DFT results

GGA-PBEsol run on alpha-Ta, (1 1 0)-oriented surface, 11.6 Å film finished: specific surface energy = 2.59 J/m^2; vs lab value: Ta (Im-3m): mean surface energy 2.5 J/m² (solid-vapor, at the melting point)
MACE-MPA-0 (machine-learned potential) run on Ti4O5 in I4/m, tetragonal, (1 0 0)-oriented surface, 10.0 Å film finished: specific surface energy = 1.15 J/m^2
GGA-PBEsol run on LaCo2B2 in I4/mmm, tetragonal, (1 0 0)-oriented surface, 3.6 Å film finished: specific surface energy = 2.43 J/m^2
revPBE+D3(BJ) run on ordered CdS0.25Se0.75 in Cm, monoclinic, (0 1 0)-oriented surface, 8.5 Å film (remark: doubtful: it includes the strain energy of another functional's geometry) finished: specific surface energy = 0.57 J/m^2
EAM (force field) run on Co in Fm-3m, cubic, (1 1 0)-oriented surface, 11.2 Å film finished: specific surface energy = 2.60 J/m^2; vs lab value: Co (Fm-3m): mean surface energy 2.282 J/m² (high temperature, near melting point)
LDA (VWN) run on L12 FePd3 in Pm-3m, cubic, (1 1 1)-oriented surface, 6.7 Å film (remark: doubtful: it includes the strain energy of another functional's geometry) finished: specific surface energy = 1.96 J/m^2
AM05 run on PtPdGe2 in Pmn2_1, orthorhombic, (1 0 0)-oriented surface, 5.5 Å film (remark: doubtful: it includes the strain energy of another functional's geometry) finished: specific surface energy = 1.42 J/m^2
PET-OMat-S (machine-learned potential) run on TiVSi2 in Cmmm, orthorhombic, (0 1 0)-oriented surface, 4.2 Å film finished: specific surface energy = 1.05 J/m^2